crystal & space group & method & result \\
\hline
RhSn4 & Ccce & DFT (r2SCAN) & Im ε$_{inter}$ at ħω = 3 eV 20; Im ε$_{inter}$ at ħω = 5 eV 7.0 \\
Pd$_8$Ge$_2$Sb & C2/m, No. 12 & DFT (r2SCAN) & Im ε$_{inter}$ at ħω = 0.5 eV 61; Im ε$_{inter}$ at ħω = 0.75 eV 34; Im ε$_{inter}$ at ħω = 1 eV 27; Im ε$_{inter}$ at ħω = 1.25 eV 23; Im ε$_{inter}$ at ħω = 1.5 eV 21; Im ε$_{inter}$ at ħω = 2 eV 16 \\
SrBi2As2 & R-3m & r²SCAN+rVV10 & Im ε$_{inter}$ at ħω = 0.5 eV 59; Im ε$_{inter}$ at ħω = 0.75 eV 32; Im ε$_{inter}$ at ħω = 1 eV 23; Im ε$_{inter}$ at ħω = 1.25 eV 14; Im ε$_{inter}$ at ħω = 1.5 eV 11; Im ε$_{inter}$ at ħω = 2 eV 12 \\
Mg2Ir2Si3 & C2/m & DFT (r2SCAN) & Im ε$_{inter}$ at ħω = 0.5 eV 29; Im ε$_{inter}$ at ħω = 0.75 eV 32; Im ε$_{inter}$ at ħω = 1 eV 19; Im ε$_{inter}$ at ħω = 1.25 eV 19; Im ε$_{inter}$ at ħω = 1.5 eV 17; Im ε$_{inter}$ at ħω = 2 eV 11 \\
CaLaB$_{12}$ & Fm$\bar{3}$m, No. 225 & DFT (r2SCAN) & Im ε$_{inter}$ at ħω = 0.5 eV 35; Im ε$_{inter}$ at ħω = 0.75 eV 6.1; Im ε$_{inter}$ at ħω = 1 eV 2.1; Im ε$_{inter}$ at ħω = 1.25 eV 1.1; Im ε$_{inter}$ at ħω = 1.5 eV 0.67; Im ε$_{inter}$ at ħω = 2 eV 0.71 \\
W$_4$Cr & I4/m, No. 87 & DFT (r2SCAN) & Im ε$_{inter}$ at ħω = 3 eV 22; Im ε$_{inter}$ at ħω = 5 eV 21 \\
Sr$_2$Ir$_3$PdSb$_4$ & P$\bar{4}$m2, No. 115 & DFT (r2SCAN) & Im ε$_{inter}$ at ħω = 0.5 eV 48; Im ε$_{inter}$ at ħω = 0.75 eV 53; Im ε$_{inter}$ at ħω = 1 eV 29; Im ε$_{inter}$ at ħω = 1.25 eV 24; Im ε$_{inter}$ at ħω = 1.5 eV 19; Im ε$_{inter}$ at ħω = 2 eV 7.8 \\
GaBi & P4/nmm & r²SCAN+rVV10 & Im ε$_{inter}$ at ħω = 3 eV 14; Im ε$_{inter}$ at ħω = 5 eV 5.6 \\
Sr5Mg4Ag & P4/mmm & DFT (r2SCAN) & Im ε$_{inter}$ at ħω = 3 eV 4.9; Im ε$_{inter}$ at ħω = 5 eV 1.8 \\
Sc$_2$Ru$_3$Si$_5$ & Ibam, No. 72 & DFT (r2SCAN) & Im ε$_{inter}$ at ħω = 0.5 eV 29; Im ε$_{inter}$ at ħω = 0.75 eV 28; Im ε$_{inter}$ at ħω = 1 eV 24; Im ε$_{inter}$ at ħω = 1.25 eV 15; Im ε$_{inter}$ at ħω = 1.5 eV 16; Im ε$_{inter}$ at ħω = 2 eV 16 \\
Y2MgAg5 & I4/mmm & DFT (r2SCAN) & Im ε$_{inter}$ at ħω = 3 eV 9.9; Im ε$_{inter}$ at ħω = 5 eV 4.8 \\
Zr$_2$CuZn$_{16}$ & R3m, No. 160 & DFT (r2SCAN) & Im ε$_{inter}$ at ħω = 0.5 eV 62; Im ε$_{inter}$ at ħω = 0.75 eV 56; Im ε$_{inter}$ at ħω = 1 eV 35; Im ε$_{inter}$ at ħω = 1.25 eV 25; Im ε$_{inter}$ at ħω = 1.5 eV 25; Im ε$_{inter}$ at ħω = 2 eV 23 \\